{"compound": "monoclinic zirconium dioxide", "system": "Cl_O–F_i center, charge -1, spin 1/2, on the O site with 3 Zr at a mean 2.09 Å, about C1 symmetry, nucleus: Zr with 7 O at 2.06 to 2.28 Å, 3.16 Å from the atom with the most spin", "method": "HSE06 hybrid DFT", "remark": "hardly checked against measurements for such a metal; the orbital term is left out, and may be large; the isotropic part lacks core polarization", "b(⁹¹Zr) (axial hf coupling, A∥ = a + 2b) [MHz]": -5.06}